Simulation summary

Formula, System, Functional, Remark, Transition-state energy relative to the adsorbed reactant [eV], "Transition-state energy relative to that on the clean surface, both referenced to the gas phase [eV]"
the reaction (CH3)2NNH2* → CH3N(CH2)NH2* + H* on Ru(0001) precovered with 2.9 PF3 per nm², 1.02 nm² cell, r²SCAN+rVV10//rev-vdW-DF2, the same calculation in rev-vdW-DF2 missed its lab check on clean surfaces' barriers, 0.71, -0.11